First-principles data

According to G₀W₀@r2SCAN, orthorhombic Ni₅Si₃ in Amm2 has a hot-electron lifetime at 2 eV (G0W0) of 8.9 fs, an electron inelastic mean free path λ at 2 eV in the G0W0 approximation of 4.6 nm, an electron inelastic mean free path λ at 5 eV in the G0W0 approximation of 1.9 nm, a G0W0 hole lifetime at 2 eV of 4.8 fs and a hole IMFP at 2 eV (G0W0) of 0.4 nm.

According to r²SCAN, orthorhombic Pt₂Ta in Cmcm has a shear modulus of 85 GPa and an E-modulus of 231 GPa.

According to GGA-PBEsol, orthorhombic CrWTa in Imma has an average volume per atom of 15.2 A^3/atom.

According to r²SCAN, monoclinic Sc₁₇CO₆N₁₀ in C2/m has a net spin moment of 0.00 Bohr magnetons per atom.

According to r²SCAN, tetragonal YBa₂O₄ in I4/mmm has a maximum local magnetic moment of 0.34 μB, a μ0M of 0.09 T, an absolute spin polarisation at the Fermi level of 29 % and an energy gain of the FM state over the most stable alternative spin configuration of 6 meV per magnetic atom.

According to r²SCAN, rhombohedral Ti₉Sc₈ZnN₁₈ in R3m has a reflectance contrast between polarisations at 633 nm of 11 points, an average interband ε2 from 800 to 2500 nm of 6.1, a volume-normalized absorption cross-section of a small spherical particle in water, averaged over λ = 700–1350 nm of 22.9 μm² per μm³ and a volume-normalized absorption cross-section of a small spherical particle in water, averaged over λ = 400–700 nm of 15.5 μm² per μm³.

At the r²SCAN level, orthorhombic B₄CN₂ in Imma shows a net spin moment of 0.00 Bohr magnetons per atom.

According to r2SCAN+U, Hf2V2O9 in C2/m has a calculated direct band gap of 3.52 eV.